Calculated properties

hexagonal Ba2 Ga5 In1 Sr3 [P-6m2], lanthanum dopant on a strontium site (La(Sr)) (14-fold site), site fraction 1/12 | DFT (r2SCAN) | ΔE_sub -0.35 eV
haydeeite (MgH6Cu3O6Cl2), neutral lithium in an interstitial position (Li(i)), 36-atom cell, μ_i = μ_i(pure element) | DFT (r2SCAN) | formation enthalpy -1.49 eV
PbFCl-type lanthanum sulfofluoride, selenium dopant on a sulfur site (Se(S)), site fraction 1/8 | hybrid DFT (HSE06) | a 4.053 Å | c lattice constant 7.011 Å | mean dopant–neighbour distance over the 13 closest atoms 3.238 Å | relative change in volume per atom 1.054 %
orthorhombic Pd5 Si1 [Cmcm], neutral vacant palladium site (Va(Pd)) (next to 10 Pd and 3 Si), 36-site supercell | hybrid DFT (HSE06) | density of states N(E) averaged over approximately E_F ± 0.4 eV 0.464 states/eV per atom
monoclinic Ca2 Cd1 I6 [C2/m], nanosheet, number of layers: 2 | DFT (LDA) | calculated minimum direct band gap 2.555 eV
orthorhombic Au1 Ca2 Pt1 [Amm2], neutral platinum antisite on the gold site (Pt(Au)), 24-atom cell, μ_i = μ_i(pure element) | GAM (remark: doubtful: it includes the strain energy of another functional's geometry) | formation enthalpy -0.38 eV
trigonal C1 N1 Nb1 Ta1 (11-20) [P3m1], d_slab = 6.0 Å | rev-vdW-DF2 | WF 4.52 eV
ferrous pseudobrookite (FeTi2O5), (001) surface, d_slab = 5.0 Å | DFT-PBEsol | highest spin magnetic moment among all atomic sites 3.368 μB